DFT results

According to r2SCAN, Ta6Au5C4 (P63/mmc) has a bulk modulus B of 216 GPa.

According to r²SCAN+U, Cd5Mn2O8 (Immm) has a bulk modulus B of 141 GPa.

According to r2SCAN, CuGaAl2Si2O10 (Pca21) has a bulk modulus B of 155 GPa.

At the r²SCAN+rVV10 level, CaMgCl4 (I41/a) shows a bulk modulus B of 42 GPa.

At the r2SCAN level, Co3Al2O8 (R-3m) shows a bulk modulus B of 218 GPa.

At the r²SCAN+U level, GeV2O7 (Pa-3) shows a bulk modulus B of 61 GPa.

At the r²SCAN+rVV10 level, Rb3Ta3W13S32 (P-6) shows a bulk modulus B of 39 GPa.

According to r2SCAN, MnSnAs2 (I-42d) has a bulk modulus B of 56 GPa.

At the r2SCAN level, Sm2BeGa2O7 (P-421m) shows a bulk modulus B of 135 GPa.

At the r2SCAN level, ErNi4B (P6/mmm) shows a bulk modulus B of 180 GPa.

According to r2SCAN, Ni2Ga3Sb (R3m) has a bulk modulus B of 111 GPa.

According to r²SCAN+rVV10, Ag7MnGaSn3Te4Se8 (P1) has a bulk modulus B of 40 GPa.

According to r2SCAN, HfPd4PtAu4 (Cmmm) has a bulk modulus B of 177 GPa.

According to r2SCAN, Y2HfS5 (Pbam) has a bulk modulus B of 81 GPa.

According to r2SCAN, Ga2Ti4N3 (R-3m) has a bulk modulus B of 185 GPa.

According to r2SCAN, LuScAl (P4mm) has a bulk modulus B of 64 GPa.

According to r2SCAN, RbZr10O4N8 (P2/m) has a bulk modulus B of 137 GPa.

At the r²SCAN+U+rVV10 level, CoHPO3 (R-3) shows a bulk modulus B of 50 GPa.

At the r2SCAN level, YBi3O6 (I-42m) shows a bulk modulus B of 63 GPa.

According to r2SCAN, Mo2SiSe4S2 (P21/c) has a bulk modulus B of 22 GPa.

At the r²SCAN+rVV10 level, Sr2IrSi (Amm2) shows a bulk modulus B of 51 GPa.

According to r2SCAN, Cu16InB15S32 (P-4) has a bulk modulus B of 118 GPa.

At the r2SCAN level, Sc5Pt26Te10 (I-4) shows a bulk modulus B of 46 GPa.

At the r²SCAN+rVV10 level, NaPb2BiS4 (P2/m) shows a bulk modulus B of 58 GPa.